Calculated properties

formula & space group & system & method & remark & result \\
\hline
Zr6Rh7Al16 & Fm-3m & (110) surface & DFT (r2SCAN) & - & surface energy 1.9 J m⁻² \\
Sc2VRe3 & R-3m & - & DFT (r2SCAN) & 42% if the elements aren't told apart & largest {hkl} Wulff area fraction 31 % \\